| Formula | System | Theory | Remark | Result |
|---|---|---|---|---|
| gas-phase reaction SiI4 → SiI3 + I | - | rev-vdW-DF2//PBE0-D3(BJ) | - | reaction enthalpy at 298 K 249.7 kJ/mol |
| the gas-phase reaction AlMeCl2 + H2O → AlCl2(OH) + CH4 | - | ωB97M(2)//PBE0-D3(BJ) | not checked against measurements | reaction enthalpy at 298 K -122.7 kJ/mol |
| gas-phase reaction InMe2(NHEt) → InHMe2 + HN=CHMe | - | ωB97M-V//PBE0-D3(BJ) | not checked against measurements | reaction enthalpy at 298 K 103.5 kJ/mol; Gibbs energy of reaction at 298 K and 1 bar 56 kJ/mol; Gibbs energy of reaction at 500 K and 1 bar 22 kJ/mol; Gibbs energy of reaction at 700 K and 1 bar -12 kJ/mol |
| the gas-phase reaction SiH2Me2 → SiMe2 + H2 | - | r2SCAN-D4//PBE0-D3(BJ) | - | reaction enthalpy at 298 K 246.0 kJ/mol |
| homogeneous gas reaction in which TiF4 and SiCl4 swap ligands to yield TiClF3 and SiCl3F | - | PW6B95-D3(BJ)//ωB97X-D3(BJ) | not checked against measurements | reaction enthalpy at 298 K -25.3 kJ/mol |
| the gas-phase reaction TaBr4 → TaBr3 + Br | - | r2SCAN+rVV10//PBE0-D3(BJ) | not checked against measurements; a ground state's spin is unsure | reaction enthalpy at 298 K 379.8 kJ/mol |
| gas-phase reaction ZrBr3 → ZrBr2 + Br | - | ωB97M-V//PBE0-D3(BJ) in PySCF | not checked against measurements; a ground state's spin is unsure | reaction enthalpy at 298 K 434.4 kJ/mol |
| abstraction reaction RhCl(CO)2 + H → Rh(CO)2 + HCl in the gas phase | - | PBE0-D3(BJ)//ωB97X-D3(BJ) | the same calculation in ωB97M-V missed its lab check on transition metals' reaction enthalpies | reaction enthalpy at 298 K -59.8 kJ/mol |
| gas-phase reaction Pt(MeCp)Me3 + H2O → PtMe3(OH) + MeCpH | - | ωB97M-V//PBE0-D3(BJ) | not checked against measurements; a structure keeps a stray imaginary mode | reaction enthalpy at 298 K 165.0 kJ/mol; Gibbs energy of reaction at 298 K and 1 bar 153 kJ/mol; Gibbs energy of reaction at 500 K and 1 bar 146 kJ/mol; Gibbs energy of reaction at 700 K and 1 bar 138 kJ/mol |
| the gas-phase reaction Al(CH3)BrCl → AlBr + CH3Cl | - | ωB97M(2)//PBE0-D3(BJ) | not checked against measurements | reaction enthalpy at 298 K 284.3 kJ/mol |
| the gas-phase oxidative addition Ru(C2H5)Cp(CO) + Si2H6 → Ru(C2H5)(SiH3)2Cp(CO) | - | PW6B95-D3(BJ)//ωB97X-D3(BJ) | the same calculation in ωB97M-V missed its lab check on transition metals' reaction enthalpies; the bond is only partly broken in the product | reaction enthalpy at 298 K -113.3 kJ/mol |
| gas-phase reaction Ti(N(CH3)2)2Cl2 → Ti(CH3NCH2)(N(CH3)2)Cl2 + H | - | RPBE//PBE0-D3(BJ) | not checked against measurements | reaction enthalpy at 298 K 314.7 kJ/mol |
| gas-phase reaction Ge(NMe2)4 + HF → GeF(NMe2)3 + HNMe2 | - | CCSD(T)//PBE0-D3(BJ) | not checked against measurements | reaction enthalpy at 298 K -51.2 kJ/mol |
| gas-phase reaction Ca(OiPr)2 → CaH(OiPr) + Me2CO | - | r2SCAN-D4//PBE0-D3(BJ) | not checked against measurements | reaction enthalpy at 298 K 215.2 kJ/mol |
| gas-phase reaction N(CH3)3 → CH3N(CH2)CH3 + H | - | PBE0-D3(BJ) | not checked against measurements | reaction enthalpy at 298 K 368.6 kJ/mol; reaction entropy at 298 K and 1 bar 132 J/(mol K) |
| gas-phase reaction Sc(Me-amd)3 → Sc(CH3NC(CH3)NCH2)(Me-amd) + HMe-amd | HMe-amd: N,N'-dimethylacetamidine, Me-amd: N,N'-dimethylacetamidinate | r2SCAN-D4//PBE0-D3(BJ) | not checked against measurements | reaction enthalpy at 298 K 284.6 kJ/mol |
| gas-phase reaction Al(CH3O)(CH3)2 → Al(CH3O) + C2H6 | - | CCSD(T)//PBE0-D3(BJ) | not checked against measurements | reaction enthalpy at 298 K 104.0 kJ/mol |
| gas-phase reaction SnCl3(NHtBu) → SnCl3(NH2) + Me2C=CH2 | - | CCSD(T)//PBE0-D3(BJ) | not checked against measurements | reaction enthalpy at 298 K 73.3 kJ/mol |
| gas-phase reaction ScBr3 + H2O → ScBr2(OH) + HBr | - | CCSD(T)//PBE0-D3(BJ) | not checked against measurements | reaction enthalpy at 298 K 22.9 kJ/mol |
| gas-phase ligand exchange Ni(CH2CHCH2)Cp + Al(CH3)3 → Ni(CH3)Cp + Al(CH2CHCH2)(CH3)2 | - | ωB97M-V//ωB97X-D3(BJ) | not checked against measurements | reaction enthalpy at 298 K 96.7 kJ/mol; Gibbs energy of reaction at 100 °C and 1 bar 81.5 kJ/mol; Gibbs energy of reaction at 200 °C and 1 bar 77.0 kJ/mol; Gibbs energy of reaction at 300 °C and 1 bar 72.4 kJ/mol; Gibbs energy of reaction at 400 °C and 1 bar 67.8 kJ/mol |
| vapor-phase oxidative addition (OA) step CuI + SiH2Cl2 → Cu(SiH2Cl)ClI | - | CCSD(T)//ωB97X-D3(BJ) | the same calculation in ωB97M-V missed its lab check on transition metals' reaction enthalpies; a species has a lower, rearranged form; a species is a high-lying triplet, not what would really form | reaction enthalpy at 298 K 199.8 kJ/mol |
| the gas-phase reaction SiBr4 + H2O → SiBr3(OH) + HBr | - | PBE0-D3(BJ) | - | reaction enthalpy at 298 K -14.4 kJ/mol; reaction entropy at 298 K and 1 bar 21 J/(mol K) |
| SiH(CH3)3 + SiH2 → CH3SiH2SiH(CH3)CH3 (insertion, gas phase) | - | r2SCAN-D4//ωB97X-D3(BJ) | - | reaction enthalpy at 298 K -240.0 kJ/mol |
| homogeneous gas reaction in which BCl3 and SiH2Cl2 swap ligands to yield BHCl2 and SiHCl3 | - | ωB97M-V//ωB97X-D3(BJ) | not checked against measurements | reaction enthalpy at 298 K -21.3 kJ/mol; Gibbs energy of reaction at 100 °C and 1 bar -23.3 kJ/mol; Gibbs energy of reaction at 200 °C and 1 bar -23.8 kJ/mol; Gibbs energy of reaction at 300 °C and 1 bar -24.3 kJ/mol; Gibbs energy of reaction at 400 °C and 1 bar -24.8 kJ/mol |
| the gas-phase reaction Al(C2H5)Cl2 → AlCl2 + C2H5 | - | ωB97M(2)//PBE0-D3(BJ) | not checked against measurements | reaction enthalpy at 298 K 330.8 kJ/mol |
| gas-phase reaction Si(CH3)3(N(C(CH3)(NCH3))(CH3)) → Si(CH3)3(N(C(CH3)(N))(CH3)) + CH3 | - | CCSD(T)//PBE0-D3(BJ) | - | reaction enthalpy at 298 K 316.5 kJ/mol |
| the gas-phase reaction Hf(OEt)4 + H2O → Hf(OH)(OEt)3 + EtOH | - | r2SCAN-D4//PBE0-D3(BJ) | not checked against measurements | reaction enthalpy at 298 K 9.4 kJ/mol |
| gas-phase reaction Ta(CH3O)5 → TaO(CH3O)4 + CH3 | - | CCSD(T)//PBE0-D3(BJ) | not checked against measurements | reaction enthalpy at 298 K 367.1 kJ/mol |
| gas-phase reaction Rh(EtCp)(cod) → RhH(cod) + cyclo[C(CHCH3)CHCHCHCH] | cod: 1,5-cyclooctadiene | r2SCAN+rVV10//PBE0-D3(BJ) | not checked against measurements | reaction enthalpy at 298 K 316.5 kJ/mol |
| the gas-phase reaction Al(CH3CH(CH2)CH3)I2 → Al(CH3)I2 + CH3CHCH2 | - | RPBE//PBE0-D3(BJ) | not checked against measurements | reaction enthalpy at 298 K 40.4 kJ/mol |
| vapor-phase oxidative addition (OA) step W(CO)5 + SiH2Cl2 → W(SiH2Cl)Cl(CO)5 | - | r2SCAN-D4//ωB97X-D3(BJ) | the same calculation in ωB97M-V missed its lab check on transition metals' reaction enthalpies | reaction enthalpy at 298 K -21.3 kJ/mol |
| gas-phase reaction Sc(MeCp)3 → Sc(MeCp)2 + MeCp | - | ωB97M-V//PBE0-D3(BJ) | not checked against measurements | reaction enthalpy at 298 K 290.4 kJ/mol |